Calculated properties

| crystal | theory | log10 of the bimolecular rate constant in cm³/(molecule·s) at 100 °C (high-pressure limit) | log10 of the bimolecular rate constant in cm³/(molecule·s) at 200 °C (high-pressure limit) | log10 of the bimolecular rate constant in cm³/(molecule·s) at 300 °C (high-pressure limit) | log10 of the bimolecular rate constant in cm³/(molecule·s) at 400 °C (high-pressure limit) |
|---|---|---|---|---|---|
| gas-phase abstraction Al(CH3CH(CH3)O)(CH3)2 + H → Al(CH3CH(CH3)O)(CH2)(CH3) + H2 | transition-state theory with Eckart tunneling on ωB97M-V//ωB97X-D3(BJ) | -15.3 | -14.5 | -13.9 | -13.4 |